Calculated properties

AgGaSn (space group P4/nmm, tetragonal) / r²SCAN / formation energy from the elements 0.1 eV atom⁻¹
GdNiAl (space group P-62m) / r²SCAN / formation energy from the elements -0.5 eV atom⁻¹
ZnBeS2 (space group P3m1, trigonal) / r²SCAN / formation energy from the elements -1.0 eV atom⁻¹
Sc5Mg2Rh2Au (space group P4/mbm) / r²SCAN / formation energy from the elements -0.6 eV atom⁻¹
CsCoUSe3 (space group P21/m, monoclinic) / r²SCAN+rVV10 / formation energy from the elements -1.2 eV atom⁻¹
K2LiTiBr6 (space group P21/c, monoclinic) / r²SCAN+U+rVV10 / formation energy from the elements -1.7 eV atom⁻¹
HgGaAlTe4 (space group I-4, tetragonal) / r²SCAN+rVV10 / formation energy from the elements -0.4 eV atom⁻¹
CeOs4Sb12 (space group Im-3) / r²SCAN / formation energy from the elements -0.2 eV atom⁻¹
Sr2PtAgIn4 (space group Amm2, orthorhombic) / r²SCAN / formation energy from the elements -0.6 eV atom⁻¹
YMgAl2 (space group P4/mmm) / r²SCAN / formation energy from the elements -0.4 eV atom⁻¹
Hf6Pd7Al16 (space group Fm-3m, cubic) / r²SCAN / formation energy from the elements -0.8 eV atom⁻¹
Ca4Cu3Zn (space group Pmm2) / r²SCAN / formation energy from the elements -0.1 eV atom⁻¹
Y2PoS2 (space group P-3m1, trigonal) / r²SCAN+rVV10 / formation energy from the elements -2.1 eV atom⁻¹
Ba2Mg12Ga7 (space group P-3, trigonal) / r²SCAN / formation energy from the elements -0.2 eV atom⁻¹
La2YbSi2 (space group P4/mbm) / r²SCAN / formation energy from the elements -0.8 eV atom⁻¹
Li3Y2BiSe6 (space group C2/m, monoclinic) / r²SCAN / formation energy from the elements -1.6 eV atom⁻¹